Calculated properties

## YIn₆ in P4/nbm, (101)-oriented surface, 7.7-Å-thick slab
HISS results
calculated band-gap energy: 0.00 eV

## BeCu₂Cl₄ in I4̄2m
evGW@r2SCAN results
calculated largest E_g near the Fermi energy: 4.711 eV
calculated E_LUMO − E_HOMO: 4.711 eV

## Zr2PtSi2 in C2/m, Hf substituting for Zr, 1 in 14
PBEsol results
remark: doubtful: it relaxed to a cell whose proportions differ from the given one's by over 8%
average DOS within approximately ±0.4 eV of the Fermi level: 0.541 states/eV per atom

## MgB4 in Pnma, (001) surface, 14.8 Å film
SCAN+rVV10 results
electron work function: 3.71 eV

## Ag₂HgGeSe₂Te₂ in Fmm2, (110)-oriented surface, 15.3-Å-thick slab
LDA results
valence band maximum below the vacuum level: 5.33 eV

## Ti₃VFe₄ in P4/mmm, molybdenum-for-iron substitution (8-fold site), 1/16 substitution
r2SCAN+rVV10 results
remark: doubtful
average DOS within approximately ±0.4 eV of the Fermi level: 0.665 states/eV per atom
spin polarization P close to the Fermi level: -10.28 %
total spin moment m_s of the cell: 8.923 μB
maximum local spin moment: 2.312 μB

## BaCaN₄ in C2, neutral missing calcium atom, 24-atom cell, chemical potentials of the pure elements
PBEsol results
formation enthalpy: 3.00 eV

## LaBiO₂I₂ in P4mm
evGW0@r2SCAN results
calculated band-gap energy: 2.97 eV